Compound & Case & Method & Remark & Defect-induced shift in the Si 2p binding energy of the same atom [eV] \\
\hline
model 4 of the SiO$_{2}$/Si(001) interface & Si atom (bonded to 1 F at 1.57 Å and 3 O at 1.61 to 1.62 Å; bonded to the added F; 3.4 Å into the amorphous SiO2 from the interface) at a Si dangling bond (backed by three O) with added F (charge 0; 2.6 Å into the amorphous SiO2 from the interface) in a stack & HSE06 ΔSCF & atoms' shifts narrowly missed their lab check; one small model of the interface; the frozen core made Si's shifts 12% too large in test molecules & 0.97 \\